With r2SCAN+SOC, we obtain for ordered Ta$_{0.5}$Nb$_{0.5}$C in C2/m, no. 12 (R-3m configuration) a density of states within about 0.4 eV of the Fermi energy of 0.309 states/eV per atom. With AM05, we obtain for the Zr-Al-In-Sn compound Zr$_{10}$AlIn$_{6}$Sn in P-31m, no. 162 a density of states within about 0.4 eV of the Fermi energy of 0.984 states/eV per atom. Calculations on BrCd$_{2}$Sb in P3m1, no. 156 with PBE+D3(BJ) yield a density of states within about 0.4 eV of the Fermi energy of 0.234 states/eV per atom. With optB86b-vdW, we obtain for HfNbV2O8 in P2 (spins alternating (001) planes) (remark: doubtful) a density of states within about 0.4 eV of the Fermi energy of 0.560 states/eV per atom and a spin polarization near E$_{F}$ of 0.73 %.